We ran r2SCAN+SOC on the point defect Pb_Li (site 1 of 2) in monoclinic Li3HTeO4 (space group P21/m) (1 of 12 replaced) (remark: doubtful: it includes the strain energy of another functional's geometry) and found that its substitution energy is 4.55 eV.

When the point defect Te_B in tetragonal Ni2B (space group I4/mcm) (1 of 8 replaced) is calculated with DFT-HSE06, the substitution energy is 2.76 eV.

When the point defect Ti_Ca in rhombohedral CaMgY2Au4 (space group R-3m) (1 of 4 replaced) is calculated with DFT-PBEsol, the substitution energy is 0.90 eV.

We ran MS2 on the point defect Au_Hg in tetragonal Pd5HgP (space group P4/mmm) (1 of 4 replaced) (remark: doubtful: it includes the strain energy of another functional's geometry) and found that its substitution energy is 0.59 eV.

When the point defect Sn_Ga (site 2 of 2) in monoclinic Sc3In3Ga2N8 (space group P2/m) (1 of 4 replaced) is calculated with DFT-r2SCAN, the substitution energy is 1.69 eV.

We ran N12 on Au substituting for Pd (next to 4 Nb and 8 Pd) in ScNbPd6 (space group P4/mmm) (1 in 24) and found that its substitution energy is 0.83 eV.

We ran DFT-r2SCAN on Ti substituting for V in VWSn (space group I4/mmm) (1 in 10) and found that its substitution energy is -0.22 eV.

When the point defect Ni_Sn in stannite-type Cu2CdSnSe4 (1 of 4 replaced) is calculated with DFT-PBEsol (remark: doubtful), the substitution energy is 1.19 eV.